{"formula": "a Se vacancy with added F near the interface of amorphous HfO2 on monolayer WSe2", "case": "1.6 Å into the monolayer WSe2 from interface 1", "xc": "r2SCAN+rVV10", "remark": "one site in one model; not checked against measurements", "binding energy (positive if bound) relative to interstitial F 1.8 Å into the amorphous HfO2 (Fermi level at the VBM of monolayer WSe2) [eV]": 0.94}